DFT results

Q: What does HSE06 ΔSCF on r2SCAN+rVV10 geometries give for an S atom (in CH3O3S; bonded to 3 O and C) of the adsorbed product of the step OH* + MeSO3H → O3SMe* + H2O on silanol-terminated SiO₂ (α-cristobalite, (101) face) with 4.9 single ≡Si–OH sites per nm² (adsorbate coverage of 0.61 per nm²) (remark: not checked against measurements; the product may have lower forms)?
A: The ΔE_B(S 2p3/2) relative to gas-phase MeSO3H (S bound to 3 O and C) is -0.03 eV.